Crystal & Space group & Functional & Result \\
\hline
Al9Pt2La3 & No. 71 & r2SCAN meta-GGA & mean net atomic charge of La from Bader analysis 1.32 e; mean net atomic charge of Pt from Bader analysis -3.66 e; mean net atomic charge of Al from Bader analysis 0.37 e \\
Al3Ga8 & No. 12 & r2SCAN meta-GGA & mean net atomic charge of Ga from Bader analysis -0.23 e; mean net atomic charge of Al from Bader analysis 0.62 e \\